Calculated properties

According to r²SCAN+rVV10 shifted to the HSE06 gap, YNpBr6 (C2) has a n(589 nm) nearly ⊥ ab of 1.83, a b-axis refractive index at 589 nm of 1.88 and a n(589 nm) at 4° from the a axis of 1.91. At the r²SCAN+rVV10 shifted to the HSE06 gap level, (HBr)2(HI) (#36) shows a refractive index at 589 nm for light polarized along a of 1.64, a b-axis refractive index at 589 nm of 1.92 and a refractive index nc at 589 nm of 1.92. At the r²SCAN shifted to the HSE06 gap level, Ba7H12I2 (#174) shows a refractive index at 589 nm (E ⊥ c) of 2.07 and a refractive index nc at 589 nm of 2.05. At the r²SCAN shifted to the HSE06 gap level, CaLa2S2F4 (#139) shows a refractive index at 589 nm (E ⊥ c) of 2.23 and a refractive index nc at 589 nm of 2.06. At the r²SCAN shifted to the HSE06 gap level, KHgRu2O8 (#2) shows a n(589 nm) at 27° from the a axis of 0.97, a refractive index at 589 nm for light polarized at 54° to b of 1.83 and a n(589 nm) nearly ⊥ ab of 2.02. At the r²SCAN+rVV10 shifted to the HSE06 gap level, C8H16Br2CuN8O2 (#14) shows a b-axis refractive index at 589 nm of 1.68, a 589 nm refractive index for polarization 26° off the c-axis of 1.72 and a n(589 nm) at 42° from the a axis of 1.78. According to r²SCAN shifted to the HSE06 gap, Na2Sn2Ge2O7 (#147) has a refractive index at 589 nm (E ⊥ c) of 2.11 and a refractive index nc at 589 nm of 1.91. At the r²SCAN+rVV10 shifted to the HSE06 gap level, Sn3Se2I2 (C2/m) shows a n(589 nm) nearly ⊥ ab of 3.83, a n(589 nm) at 4° from the a axis of 4.53 and a b-axis refractive index at 589 nm of 5.02. According to r²SCAN shifted to the HSE06 gap, Sr2Mn2O4Te (Pnma) has a refractive index at 589 nm for light polarized along a of 2.33, a b-axis refractive index at 589 nm of 2.15 and a refractive index nc at 589 nm of 2.41. According to r²SCAN+rVV10 shifted to the HSE06 gap, BiCdO2F (#11) has a n(589 nm) at 16° from the a axis of 2.04, a 589 nm refractive index for polarization 20° off the c-axis of 2.12 and a b-axis refractive index at 589 nm of 2.14. According to r²SCAN+rVV10 shifted to the HSE06 gap, HgGa4Sb4Te (#160) has a refractive index at 589 nm (E ⊥ c) of 4.50 and a refractive index nc at 589 nm of 5.04. According to r²SCAN+U shifted to the HSE06 gap, NiP2O7 (#148) has a refractive index at 589 nm (E ⊥ c) of 2.54 and a refractive index nc at 589 nm of 2.42. At the r²SCAN+rVV10 shifted to the HSE06 gap level, K4La3BiS8 (#166) shows a refractive index at 589 nm (E ⊥ c) of 2.46 and a refractive index nc at 589 nm of 2.27. According to r²SCAN shifted to the HSE06 gap, InGa2N3 (#9) has a refractive index nc at 589 nm of 2.63, a b-axis refractive index at 589 nm of 2.66 and a refractive index at 589 nm normal to the bc plane of 2.66. At the r²SCAN+rVV10 shifted to the HSE06 gap level, Cs2Sn2SeS2 (#12) shows a 589 nm refractive index for polarization 27° off the c-axis of 2.56, a n(589 nm) at 59° from the a axis of 3.47 and a b-axis refractive index at 589 nm of 3.38. According to r²SCAN+rVV10 shifted to the HSE06 gap, LiGdBr4 (#88) has a refractive index at 589 nm (E ⊥ c) of 1.91 and a refractive index nc at 589 nm of 1.93. At the r²SCAN shifted to the HSE06 gap level, RbTiF5 (#74) shows a refractive index at 589 nm for light polarized along a of 1.44, a b-axis refractive index at 589 nm of 1.53 and a refractive index nc at 589 nm of 1.53. At the r²SCAN+rVV10 shifted to the HSE06 gap level, NbSbF10 (#2) shows a refractive index at 589 nm for light polarized at 30° to b of 1.50, a n(589 nm) at 15° from the a axis of 1.53 and a 589 nm refractive index for polarization 29° off the c-axis of 1.55. At the r²SCAN+rVV10 shifted to the HSE06 gap level, Ba2OS (R-3m) shows a refractive index at 589 nm (E ⊥ c) of 2.14 and a refractive index nc at 589 nm of 2.18. At the r²SCAN+U shifted to the HSE06 gap level, Ca2MnVO6 (P21/m) shows a b-axis refractive index at 589 nm of 2.74, a 589 nm refractive index for polarization 27° off the c-axis of 2.82 and a n(589 nm) at 24° from the a axis of 2.93. At the r²SCAN+U shifted to the HSE06 gap level, V4O5F7 (P1) shows a refractive index at 589 nm for light polarized at 47° to b of 1.73, a n(589 nm) at 26° from the a axis of 2.26 and a 589 nm refractive index for polarization 28° off the c-axis of 2.42. At the r²SCAN+U shifted to the HSE06 gap level, Li3Cr3SiO8 (#166) shows a refractive index at 589 nm (E ⊥ c) of 2.03 and a refractive index nc at 589 nm of 1.84. At the r²SCAN+rVV10 shifted to the HSE06 gap level, KNa2P (#59) shows a refractive index at 589 nm for light polarized along a of 2.66, a b-axis refractive index at 589 nm of 2.87 and a refractive index nc at 589 nm of 3.07. At the r²SCAN shifted to the HSE06 gap level, Ca3BCNBr2 (#62) shows a refractive index at 589 nm for light polarized along a of 2.10, a b-axis refractive index at 589 nm of 2.06 and a refractive index nc at 589 nm of 2.30. According to r²SCAN+rVV10 shifted to the HSE06 gap, CaY2Se4 (#74) has a refractive index at 589 nm for light polarized along a of 2.63, a b-axis refractive index at 589 nm of 2.59 and a refractive index nc at 589 nm of 2.68. According to r²SCAN shifted to the HSE06 gap, Ba2LaNbO6 (#12) has a b-axis refractive index at 589 nm of 2.10, a n(589 nm) at 18° from the a axis of 2.11 and a 589 nm refractive index for polarization 17° off the c-axis of 2.12. According to r²SCAN+rVV10 shifted to the HSE06 gap, Cs3Pd2Br7 (#139) has a refractive index at 589 nm (E ⊥ c) of 2.61 and a refractive index nc at 589 nm of 2.35. At the r²SCAN shifted to the HSE06 gap level, CuSc2B4O10 (#14) shows a b-axis refractive index at 589 nm of 1.83, a refractive index at 589 nm for light polarized along a of 1.87 and a refractive index nc at 589 nm of 1.90. According to r²SCAN+rVV10 shifted to the HSE06 gap, C2H2N4O3 (P21/c) has a n(589 nm) nearly ⊥ ab of 1.73, a n(589 nm) at 4° from the a axis of 1.98 and a b-axis refractive index at 589 nm of 2.00. At the r²SCAN shifted to the HSE06 gap level, IrCdTlH6 (#149) shows a refractive index at 589 nm (E ⊥ c) of 2.43 and a refractive index nc at 589 nm of 2.47. According to r²SCAN+U shifted to the HSE06 gap, Ca2MnO3 (#164) has a refractive index at 589 nm (E ⊥ c) of 1.93 and a refractive index nc at 589 nm of 1.92. At the r²SCAN shifted to the HSE06 gap level, SrLaMgNbO6 (I-4) shows a refractive index at 589 nm (E ⊥ c) of 2.09 and a refractive index nc at 589 nm of 2.14.